## MgCdZn2O4 [I-4m2], (100) surface, 6.6 Å film
hybrid DFT (HSE06) results
surface formation energy: 0.59 J/m2

## V3Mo2Rh [P4/mmm], (110) surface plane, 4.3 Å film
SG4 results
remark: doubtful: it includes the strain energy of another functional's geometry
surface formation energy: 2.85 J/m2